Simulation summary

amorphous indium gallium zinc oxide with an atomic ratio of In:Ga:Zn = 2:1:1, O atom (neighbours Zn at 1.99 Å (which has 4 O), Zn at 2.04 Å (4 O), In at 2.11 Å (4 O), In at 2.23 Å (6 O)), quenched sample no. 8, free of defects, convolved with a 1 eV broadening function, energies calibrated on the observed peak of ZnO | r²SCAN with half a core hole (remark: such values missed their lab check; a learned potential made the glass) | onset energy of the oxygen K-edge NEXAFS spectrum at the 0.25 Mb level 532.18 eV | O K-edge XAS centroid (528–548 eV) 538.25 eV | oxygen K-shell absorption peak energy E$_{p}$ (only peak) 535.4 eV
amorphous In-Zn mixed oxide with a molar In-to-Zn ratio of 5:1, O atom (neighbours In at 2.05 Å (which has 5 O), In at 2.06 Å (5 O), In at 2.14 Å (5 O)), quenched sample no. 2, free of defects, convolved with a 1 eV broadening function, energies calibrated on the observed peak of ZnO | r²SCAN with half a core hole (remark: such values missed their lab check; a learned potential made the glass) | onset energy of the oxygen K-edge NEXAFS spectrum at the 0.25 Mb level 531.19 eV | O K-edge XAS centroid (528–548 eV) 538.50 eV | O K-edge XAS peak position (1st of 5 peaks) 533.6 eV | hν at the 2nd of 5 O K-edge absorption maxima 536.1 eV | oxygen K-edge NEXAFS peak position (3rd peak out of 5) 538.9 eV | O K-edge NEXAFS peak position (4th of 5) 541.1 eV
amorphous In-Zn oxide (In:Zn = 1:2), O atom (neighbours Zn at 1.96 Å (which has 4 O), In at 2.15 Å (5 O), In at 2.15 Å (4 O), Zn at 2.21 Å (5 O); 2.2 Å from the defect) at an O vacancy (charge +2; the missing O was bonded to 1 In and 3 Zn; nearest metals Zn at 2.0 Å, Zn at 2.1 Å, Zn at 2.5 Å, In at 2.8 Å and In at 2.9 Å), 1 eV broadening, energy scale calibrated to ZnO's measured peak | r²SCAN with a full core hole (remark: such values missed their lab check; a learned potential made the glass; includes a lasting rearrangement of the glass) | onset energy of the oxygen K-edge NEXAFS spectrum at the 0.25 Mb level 531.43 eV | O K-edge XAS centroid (528–548 eV) 538.35 eV | O K-edge XAS peak position (1st of 4 peaks) 532.9 eV | hν at the 2nd of 4 O K-edge absorption maxima 534.8 eV | oxygen K-edge NEXAFS peak position (3rd peak out of 4) 537.1 eV | O K-edge NEXAFS peak position (4th of 4) 545.2 eV
amorphous In-Ga mixed oxide with a molar In-to-Ga ratio of 3:1, O atom (of a hydroxyl; neighbours Ga at 2.05 Å (which has 6 O), In at 2.15 Å (6 O); H at 0.973 Å; 0.97 Å from the defect) at interstitial H (charge +1; as a hydroxyl; nearest metals Ga at 2.2 Å, In at 2.6 Å, In at 3.0 Å, Ga at 3.1 Å and In at 3.2 Å), spectral broadening 1 eV, measured ZnO peak used as the energy calibration standard | r²SCAN with a full core hole (remark: such values missed their lab check; a learned potential made the glass) | onset energy of the oxygen K-edge NEXAFS spectrum at the 0.25 Mb level 533.07 eV | O K-edge XAS centroid (528–548 eV) 539.40 eV | O K-edge XAS peak position (1st of 4 peaks) 535.7 eV | hν at the 2nd of 4 O K-edge absorption maxima 538.2 eV | oxygen K-edge NEXAFS peak position (3rd peak out of 4) 541.5 eV | O K-edge NEXAFS peak position (4th of 4) 546.8 eV
amorphous Ga-Zn mixed oxide with a molar Ga-to-Zn ratio of 1:2, O atom (neighbours Ga at 1.86 Å (which has 4 O), Ga at 1.94 Å (5 O), Zn at 2.10 Å (4 O)), quenched sample no. 6, free of defects, convolved with a 1 eV broadening function, energies calibrated on the observed peak of ZnO | r²SCAN with a full core hole (remark: such values missed their lab check; a learned potential made the glass) | onset energy of the oxygen K-edge NEXAFS spectrum at the 0.25 Mb level 532.27 eV | O K-edge XAS centroid (528–548 eV) 538.37 eV | O K-edge XAS peak position (1st of 2 peaks) 534.0 eV | hν at the 2nd of 2 O K-edge absorption maxima 537.1 eV
amorphous Ga-Zn oxide (Ga:Zn = 1:1), O atom (neighbours Ga at 1.85 Å (which has 4 O), Zn at 2.03 Å (4 O), Zn at 2.04 Å (4 O), Zn at 2.07 Å (5 O)), defect-free, quenched sample 8, 1 eV broadening, energy scale calibrated to ZnO's measured peak | r²SCAN with half a core hole (remark: such values missed their lab check; a learned potential made the glass) | onset energy of the oxygen K-edge NEXAFS spectrum at the 0.25 Mb level 532.63 eV | O K-edge XAS centroid (528–548 eV) 538.97 eV | O K-edge XAS peak position (1st of 2 peaks) 535.5 eV | hν at the 2nd of 2 O K-edge absorption maxima 541.9 eV
amorphous In-Zn mixed oxide with a molar In-to-Zn ratio of 2:1, O atom (neighbours In at 2.04 Å (which has 4 O), In at 2.10 Å (5 O), In at 2.34 Å (5 O), In at 2.47 Å (6 O); 2.39 Å from the defect) at an O vacancy (charge +2; the missing O was bonded to 3 In and 1 Zn; nearest metals In at 2.3 Å, In at 2.3 Å, In at 2.6 Å, Zn at 2.7 Å and In at 3.3 Å), spectral broadening 1 eV, measured ZnO peak used as the energy calibration standard | r²SCAN with half a core hole (remark: such values missed their lab check; a learned potential made the glass; includes a lasting rearrangement of the glass) | onset energy of the oxygen K-edge NEXAFS spectrum at the 0.25 Mb level 531.30 eV | O K-edge XAS centroid (528–548 eV) 538.22 eV | O K-edge XAS peak position (1st of 2 peaks) 533.6 eV | hν at the 2nd of 2 O K-edge absorption maxima 536.5 eV
reduced-density amorphous InGaZnO$_{4}$ (ρ = 4.75 g cm⁻³), O atom (neighbours In at 2.08 Å (which has 5 O), In at 2.16 Å (6 O), In at 2.17 Å (5 O)), quenched sample no. 5, free of defects, convolved with a 1 eV broadening function, energies calibrated on the observed peak of ZnO | LAK with a full core hole on r²SCAN geometries (remark: such values missed their lab check; a learned potential made the glass) | onset energy of the oxygen K-edge NEXAFS spectrum at the 0.25 Mb level 530.44 eV | O K-edge XAS centroid (528–548 eV) 538.18 eV | O K-edge XAS peak position (1st of 3 peaks) 531.8 eV | hν at the 2nd of 3 O K-edge absorption maxima 539.0 eV | oxygen K-edge NEXAFS peak position (3rd peak out of 3) 547.1 eV
non-crystalline In$_{2}$O$_{3}$, O atom (neighbours In at 2.00 Å (which has 4 O), In at 2.13 Å (6 O), In at 2.14 Å (6 O); 2.74 Å from the defect) at an O vacancy (charge +2; the missing O was bonded to 4 In; nearest metals In at 2.3 Å, In at 2.5 Å, In at 2.5 Å, In at 2.7 Å and In at 3.7 Å), spectral broadening 1 eV, measured ZnO peak used as the energy calibration standard | r²SCAN with a full core hole (remark: such values missed their lab check; a learned potential made the glass) | onset energy of the oxygen K-edge NEXAFS spectrum at the 0.25 Mb level 530.80 eV | O K-edge XAS centroid (528–548 eV) 538.45 eV | O K-edge XAS peak position (1st of 4 peaks) 532.4 eV | hν at the 2nd of 4 O K-edge absorption maxima 539.3 eV | oxygen K-edge NEXAFS peak position (3rd peak out of 4) 544.3 eV | O K-edge NEXAFS peak position (4th of 4) 546.8 eV
non-crystalline Ga$_{2}$O$_{3}$, O atom (neighbours Ga at 1.75 Å (which has 3 O), Ga at 1.81 Å (4 O); 2.66 Å from the defect) at an O vacancy (charge +2; the missing O was bonded to 3 Ga; nearest metals Ga at 2.4 Å, Ga at 2.5 Å, Ga at 2.7 Å, Ga at 3.1 Å and Ga at 3.7 Å), spectral broadening 1 eV, measured ZnO peak used as the energy calibration standard | r²SCAN with half a core hole (remark: such values missed their lab check; a learned potential made the glass; includes a lasting rearrangement of the glass) | onset energy of the oxygen K-edge NEXAFS spectrum at the 0.25 Mb level 530.69 eV | O K-edge XAS centroid (528–548 eV) 538.78 eV | O K-edge XAS peak position (1st of 5 peaks) 531.5 eV | hν at the 2nd of 5 O K-edge absorption maxima 533.2 eV | oxygen K-edge NEXAFS peak position (3rd peak out of 5) 538.2 eV | O K-edge NEXAFS peak position (4th of 5) 540.9 eV
amorphous indium gallium zinc oxide with an atomic ratio of In:Ga:Zn = 3:2:1, O atom (neighbours Ga at 1.88 Å (which has 4 O), Ga at 2.01 Å (5 O), In at 2.13 Å (5 O), In at 2.45 Å (5 O); 3.39 Å from the defect) at an O vacancy (charge 0; the missing O was bonded to 1 In, 1 Ga and 2 Zn; nearest metals In at 1.7 Å, Zn at 1.9 Å, Zn at 2.2 Å, Ga at 2.6 Å and In at 3.6 Å), spectral broadening 1 eV, measured ZnO peak used as the energy calibration standard | r²SCAN with a full core hole (remark: such values missed their lab check; a learned potential made the glass; includes a lasting rearrangement of the glass) | onset energy of the oxygen K-edge NEXAFS spectrum at the 0.25 Mb level 532.50 eV | O K-edge XAS centroid (528–548 eV) 538.41 eV | O K-edge XAS peak position (1st of 3 peaks) 534.1 eV | hν at the 2nd of 3 O K-edge absorption maxima 537.8 eV | oxygen K-edge NEXAFS peak position (3rd peak out of 3) 546.8 eV
amorphous indium gallium zinc oxide with an atomic ratio of In:Ga:Zn = 2:3:1, random O atom, defect-free | r²SCAN with a full core hole (remark: such values missed their lab check; a learned potential made the glass) | site-averaged O K-edge XANES onset energy (3 sites with 1 In, 1 Ga, and 1 Zn nearest neighbors, 0.25 Mb cross-section criterion, 1 eV broadening, energy scale aligned with the measured ZnO peak) 532.18 eV | O K-edge XAS centroid (528–548 eV, 1 eV broadening, calibrated to the measured ZnO peak, averaged over 64 sites) 538.57 eV | center of gravity of the O K-edge absorption spectrum between 528 and 548 eV (broadened by 1 eV, calibrated against the measured peak of ZnO, lowest of 64 sites) 538.12 eV | highest O K-edge XAS centroid among 64 sites (528–548 eV window, 1 eV broadening, aligned to the experimental peak of ZnO) 539.11 eV | 1σ spread of the O K-edge absorption centroid over 64 sites 0.21 eV | center of gravity of the O K-edge absorption between 528 and 548 eV, averaged over the 7 sites with 2 Ga and 1 Zn nearest neighbors (1 eV broadening, calibrated against the experimental ZnO peak) 538.69 eV
amorphous indium gallium zinc oxide with an atomic ratio of In:Ga:Zn = 3:1:1, O atom (neighbours Ga at 1.88 Å (which has 5 O), Ga at 2.00 Å (5 O), In at 2.17 Å (6 O)), quenched sample no. 5, free of defects, convolved with a 1 eV broadening function, energies calibrated on the observed peak of ZnO | r²SCAN with a full core hole (remark: such values missed their lab check; a learned potential made the glass) | onset energy of the oxygen K-edge NEXAFS spectrum at the 0.25 Mb level 531.95 eV | O K-edge XAS centroid (528–548 eV) 538.20 eV | O K-edge XAS peak position (1st of 2 peaks) 534.1 eV | hν at the 2nd of 2 O K-edge absorption maxima 538.2 eV
amorphous indium gallium zinc oxide with an atomic ratio of In:Ga:Zn = 1:2:1, O atom (neighbours Ga at 1.82 Å (which has 4 O), Ga at 1.84 Å (5 O), Ga at 2.08 Å (5 O)), quenched sample no. 6, free of defects, convolved with a 1 eV broadening function, energies calibrated on the observed peak of ZnO | r²SCAN with half a core hole (remark: such values missed their lab check; a learned potential made the glass) | onset energy of the oxygen K-edge NEXAFS spectrum at the 0.25 Mb level 532.95 eV | O K-edge XAS centroid (528–548 eV) 539.46 eV | O K-edge XAS peak position (1st of 2 peaks) 537.2 eV | hν at the 2nd of 2 O K-edge absorption maxima 545.2 eV
amorphous In-Ga oxide (In:Ga = 1:5), O atom (of a hydroxyl; neighbours Ga at 1.89 Å (which has 4 O), Ga at 2.00 Å (5 O); H at 0.967 Å; 0.97 Å from the defect) at interstitial H (charge +1; as a hydroxyl; nearest metals Ga at 2.5 Å, Ga at 2.5 Å, Ga at 2.7 Å, Ga at 2.8 Å and Ga at 3.1 Å), 1 eV broadening, energy scale calibrated to ZnO's measured peak | LAK with a full core hole on r²SCAN geometries (remark: such values missed their lab check; a learned potential made the glass) | onset energy of the oxygen K-edge NEXAFS spectrum at the 0.25 Mb level 533.74 eV | O K-edge XAS centroid (528–548 eV) 539.76 eV | O K-edge XAS peak position (1st of 4 peaks) 535.8 eV | hν at the 2nd of 4 O K-edge absorption maxima 540.6 eV | oxygen K-edge NEXAFS peak position (3rd peak out of 4) 543.2 eV | O K-edge NEXAFS peak position (4th of 4) 546.0 eV
amorphous Ga-Zn mixed oxide with a molar Ga-to-Zn ratio of 5:1, O atom (of a hydroxyl; neighbours Ga at 1.89 Å (which has 4 O), Ga at 1.92 Å (4 O); H at 0.972 Å; 0.97 Å from the defect) at interstitial H (charge +1; as a hydroxyl; nearest metals Ga at 2.4 Å, Ga at 2.5 Å, Ga at 2.9 Å, Ga at 3.1 Å and Zn at 3.3 Å), spectral broadening 1 eV, measured ZnO peak used as the energy calibration standard | r²SCAN with a full core hole (remark: such values missed their lab check; a learned potential made the glass) | onset energy of the oxygen K-edge NEXAFS spectrum at the 0.25 Mb level 534.61 eV | O K-edge XAS centroid (528–548 eV) 539.66 eV | O K-edge XAS peak position (1st of 3 peaks) 536.5 eV | hν at the 2nd of 3 O K-edge absorption maxima 538.9 eV | oxygen K-edge NEXAFS peak position (3rd peak out of 3) 545.9 eV
amorphous indium gallium zinc oxide with an atomic ratio of In:Ga:Zn = 2:1:3, O atom (neighbours Zn at 1.94 Å (which has 4 O), Ga at 2.01 Å (5 O), Zn at 2.12 Å (4 O), In at 2.33 Å (6 O); 3.14 Å from the defect) at an O vacancy (charge +2; the missing O was bonded to 2 Ga and 2 Zn; nearest metals Ga at 1.9 Å, Zn at 2.4 Å, Ga at 2.4 Å, Zn at 2.5 Å and Zn at 3.6 Å), spectral broadening 1 eV, measured ZnO peak used as the energy calibration standard | LAK with a full core hole on r²SCAN geometries (remark: such values missed their lab check; a learned potential made the glass; includes a lasting rearrangement of the glass) | onset energy of the oxygen K-edge NEXAFS spectrum at the 0.25 Mb level 531.73 eV | O K-edge XAS centroid (528–548 eV) 538.23 eV | O K-edge XAS peak position (1st of 4 peaks) 533.3 eV | hν at the 2nd of 4 O K-edge absorption maxima 535.9 eV | oxygen K-edge NEXAFS peak position (3rd peak out of 4) 538.8 eV | O K-edge NEXAFS peak position (4th of 4) 544.3 eV
amorphous In-Ga mixed oxide with a molar In-to-Ga ratio of 1:1, O atom (neighbours Ga at 1.88 Å (which has 4 O), Ga at 1.91 Å (5 O), In at 2.16 Å (5 O)), quenched sample no. 5, free of defects, convolved with a 1 eV broadening function, energies calibrated on the observed peak of ZnO | r²SCAN with half a core hole (remark: such values missed their lab check; a learned potential made the glass) | onset energy of the oxygen K-edge NEXAFS spectrum at the 0.25 Mb level 532.28 eV | O K-edge XAS centroid (528–548 eV) 538.94 eV | O K-edge XAS peak position (1st of 2 peaks) 535.9 eV | hν at the 2nd of 2 O K-edge absorption maxima 541.1 eV
amorphous Ga-Zn oxide (Ga:Zn = 1:5), O atom (neighbours Ga at 1.84 Å (which has 4 O), Zn at 1.99 Å (5 O), Zn at 1.99 Å (4 O), Zn at 2.11 Å (5 O)), defect-free, quenched sample 3, 1 eV broadening, energy scale calibrated to ZnO's measured peak | r²SCAN with half a core hole (remark: such values missed their lab check; a learned potential made the glass) | onset energy of the oxygen K-edge NEXAFS spectrum at the 0.25 Mb level 532.47 eV | O K-edge XAS centroid (528–548 eV) 539.16 eV | O K-edge XAS peak position (1st of 3 peaks) 534.9 eV | hν at the 2nd of 3 O K-edge absorption maxima 537.3 eV | oxygen K-edge NEXAFS peak position (3rd peak out of 3) 540.8 eV
amorphous In-Zn oxide (In:Zn = 1:5), O atom (neighbours Zn at 1.92 Å (which has 4 O), Zn at 1.99 Å (5 O), Zn at 2.09 Å (5 O), Zn at 2.12 Å (5 O)), defect-free, quenched sample 1, 1 eV broadening, energy scale calibrated to ZnO's measured peak | LAK with a full core hole on r²SCAN geometries (remark: such values missed their lab check; a learned potential made the glass) | onset energy of the oxygen K-edge NEXAFS spectrum at the 0.25 Mb level 532.14 eV | O K-edge XAS centroid (528–548 eV) 538.33 eV | O K-edge XAS peak position (1st of 3 peaks) 534.2 eV | hν at the 2nd of 3 O K-edge absorption maxima 536.3 eV | oxygen K-edge NEXAFS peak position (3rd peak out of 3) 543.4 eV
amorphous In-Ga oxide (In:Ga = 2:1), O atom (neighbours Ga at 1.81 Å (which has 4 O), In at 2.13 Å (5 O), In at 2.15 Å (7 O); 2.25 Å from the defect) at an O vacancy (charge +2; the missing O was bonded to 2 In and 2 Ga; nearest metals Ga at 2.2 Å, In at 2.6 Å, In at 2.7 Å, Ga at 2.7 Å and Ga at 3.4 Å), 1 eV broadening, energy scale calibrated to ZnO's measured peak | r²SCAN with half a core hole (remark: such values missed their lab check; a learned potential made the glass) | onset energy of the oxygen K-edge NEXAFS spectrum at the 0.25 Mb level 531.77 eV | O K-edge XAS centroid (528–548 eV) 538.69 eV | O K-edge XAS peak position (1st of 3 peaks) 533.7 eV | hν at the 2nd of 3 O K-edge absorption maxima 537.7 eV | oxygen K-edge NEXAFS peak position (3rd peak out of 3) 541.2 eV
amorphous In-Ga-Zn oxide (In:Ga:Zn = 1:3:2), O atom (of those within 4 Å) whose 1s level changes most at an O vacancy (charge +2) | r²SCAN with a full core hole (remark: such values missed their lab check; a learned potential made the glass; some sites include a lasting rearrangement of the glass) | mean O K-edge onset energy of the 5 sites coordinated by 1 In and 2 Ga (at a cross section of 0.25 Mb, 1 eV broadening, aligned to the experimental ZnO peak) 532.06 eV | site-averaged O K-edge XANES onset energy (6 sites with 1 In, 2 Ga, and 1 Zn nearest neighbors, 0.25 Mb cross-section criterion, 1 eV broadening, energy scale aligned with the measured ZnO peak) 532.36 eV | site-averaged O K-edge XANES onset energy (3 sites with 1 In, 1 Ga, and 1 Zn nearest neighbors, 0.25 Mb cross-section criterion, 1 eV broadening, energy scale aligned with the measured ZnO peak) 531.63 eV | site-averaged O K-edge XANES onset energy (3 sites with 1 In, 1 Ga, and 2 Zn nearest neighbors, 0.25 Mb cross-section criterion, 1 eV broadening, energy scale aligned with the measured ZnO peak) 532.31 eV | O K-edge XAS centroid (528–548 eV, 1 eV broadening, calibrated to the measured ZnO peak, averaged over 33 sites) 538.55 eV | center of gravity of the O K-edge absorption spectrum between 528 and 548 eV (broadened by 1 eV, calibrated against the measured peak of ZnO, lowest of 33 sites) 538.11 eV
amorphous indium gallium zinc oxide with an atomic ratio of In:Ga:Zn = 3:1:2, mean spectrum of 8 random O atoms, quenched sample no. 5, free of defects, convolved with a 1 eV broadening function, energies calibrated on the observed peak of ZnO | r²SCAN with half a core hole (remark: such values missed their lab check; a learned potential made the glass) | onset energy of the oxygen K-edge NEXAFS spectrum at the 0.25 Mb level 531.58 eV | O K-edge XAS centroid (528–548 eV) 538.73 eV | O K-edge XAS peak position (1st of 2 peaks) 535.0 eV | hν at the 2nd of 2 O K-edge absorption maxima 537.3 eV
amorphous indium gallium zinc oxide with an atomic ratio of In:Ga:Zn = 1:3:6, O atom (neighbours Ga at 1.92 Å (which has 5 O), Zn at 1.97 Å (5 O), Zn at 1.98 Å (4 O), Zn at 2.08 Å (4 O)), quenched sample no. 5, free of defects, convolved with a 1 eV broadening function, energies calibrated on the observed peak of ZnO | LAK with a full core hole on r²SCAN geometries (remark: such values missed their lab check; a learned potential made the glass) | onset energy of the oxygen K-edge NEXAFS spectrum at the 0.25 Mb level 532.37 eV | O K-edge XAS centroid (528–548 eV) 538.69 eV | O K-edge XAS peak position (1st of 3 peaks) 534.3 eV | hν at the 2nd of 3 O K-edge absorption maxima 538.2 eV | oxygen K-edge NEXAFS peak position (3rd peak out of 3) 540.4 eV